[DFT (PBEsol)] Cu2AlBSe4 [I-4], -3% uniaxial strain along [001]: strain energy Es = 3.551 meV atom⁻¹, uniaxial stress σ (positive in tension) = -1.937 GPa
[PET-OMat-S (machine-learned potential)] Mo2Ru4AgAl [R-3m, No. 166], -2.4% axial strain in the [0001] direction: strain energy Es = 7.637 meV atom⁻¹, uniaxial stress σ (positive in tension) = -7.137 GPa
[optB88-vdW] zinc-blende BP [F-43m], -0.8% uniaxial strain along [001]: strain energy Es = 0.737 meV atom⁻¹, uniaxial stress σ (positive in tension) = -2.491 GPa
[MACE-MPA-0 (machine-learned potential)] FeRh2In [P4/mmm, No. 123], -4.5% axial strain in the [100] direction: strain energy Es = 17.07 meV atom⁻¹, uniaxial stress σ (positive in tension) = -8.531 GPa
[OFR2] AlB2P3 [P3m1], +1.5% uniaxial strain along [0001]: strain energy Es = 2.834 meV atom⁻¹, uniaxial stress σ (positive in tension) = 4.404 GPa
[DFT-LDA] AlPS4 [I-4], +1.5% biaxial strain in the (001) plane, other dimensions held: strain energy Es = 1.685 meV atom⁻¹, average in-plane stress (tensile positive) = 0.824 GPa
[DFT (PBEsol)] zinc-blende SiGe [F-43m], +1.2% biaxial strain in the (111) plane: strain energy Es = 3.612 meV atom⁻¹, average in-plane stress (tensile positive) = 2.225 GPa
[DFT (PBEsol)] CaWO4 [I41/a], +2.25% shear strain between [001] and [110]: strain energy Es = 0.591 meV atom⁻¹, shear stress = 0.658 GPa
[r2SCAN meta-GGA] elpasolite K2LiAlH6, (001) in-plane biaxial strain of +0.8%: strain energy Es = 0.260 meV atom⁻¹, average in-plane stress (tensile positive) = 0.437 GPa
[DFT (PBEsol)] RbNbSe3 [Cmc21, No. 36], (001) in-plane biaxial strain of +1%: strain energy Es = 0.705 meV atom⁻¹, average in-plane stress (tensile positive) = 0.385 GPa
[SevenNet-l3i5 (machine-learned potential)] CdZn3Te4 [R3m, No. 160], uniaxial [11-20] strain of +4.5%, laterally clamped: strain energy Es = 12.64 meV atom⁻¹, uniaxial stress σ (positive in tension) = 2.787 GPa
[PET-OMAD-S (machine-learned potential)] Cu2SnTe3 [Imm2, No. 44], +3% equibiaxial strain in (010), other strain components zero: strain energy Es = 17.11 meV atom⁻¹, average in-plane stress (tensile positive) = 3.040 GPa
[r2SCAN meta-GGA] AgCuCdSnSeS3 [P1, No. 1], (010) in-plane biaxial strain of -1.5%: strain energy Es = 2.382 meV atom⁻¹, average in-plane stress (tensile positive) = -1.086 GPa
[DFT (PBEsol)] β-zirconium molybdate, +1% axial strain in the [100] direction: strain energy Es = 0.348 meV atom⁻¹, uniaxial stress σ (positive in tension) = 0.925 GPa
[r2SCAN meta-GGA] InAl3PAs3 [Pmm2, No. 25], -1% axial strain in the [010] direction: strain energy Es = 0.828 meV atom⁻¹, uniaxial stress σ (positive in tension) = -1.133 GPa
[HSE06 hybrid DFT] ZnCdO2 [P4/mmm, No. 123], +2.4% axial strain in the [001] direction: strain energy Es = 2.618 meV atom⁻¹, uniaxial stress σ (positive in tension) = 2.934 GPa
[PET-OMat-S (machine-learned potential)] ScCu4In [F-43m, No. 216], +0.8% axial strain in the [001] direction: strain energy Es = 0.334 meV atom⁻¹, uniaxial stress σ (positive in tension) = 0.895 GPa
[PET-OMat-S+D3(BJ) (machine-learned potential)] InAlP2 [R3m, No. 160], (11-20) in-plane biaxial strain of +1%: strain energy Es = 2.218 meV atom⁻¹, average in-plane stress (tensile positive) = 1.518 GPa
[r2SCAN meta-GGA] wolframite-type gallium tantalate [P2/c, No. 13], -1% axial strain in the [100] direction: strain energy Es = 0.691 meV atom⁻¹, uniaxial stress σ (positive in tension) = -2.070 GPa
[PET-OMat-S (machine-learned potential)] B2 rhodium aluminide [Pm-3m, No. 221], (111) in-plane biaxial strain of -1%: strain energy Es = 3.113 meV atom⁻¹, average in-plane stress (tensile positive) = -3.761 GPa
[DFT (PBEsol)] TlPF6 [R-3m], +1.6% biaxial strain in the (0001) plane, other dimensions held: strain energy Es = 0.783 meV atom⁻¹, average in-plane stress (tensile positive) = 0.484 GPa
[GFN1-xTB (tight binding)] InGa2BP4 [R3m], +0.5% biaxial strain in the (0001) plane: strain energy Es = 0.482 meV atom⁻¹, average in-plane stress (tensile positive) = 0.743 GPa
[Tersoff (force field)] SiC [I212121], +0.5% biaxial strain in the (001) plane (remark: doubtful: it relaxed to a cell whose proportions differ from the given one's by over 8%): strain energy Es = 0.604 meV atom⁻¹, average in-plane stress (tensile positive) = 1.723 GPa
[MEAM (force field)] MoPt2 [Immm, No. 71], -3% axial strain in the [010] direction: strain energy Es = 8.035 meV atom⁻¹, uniaxial stress σ (positive in tension) = -5.680 GPa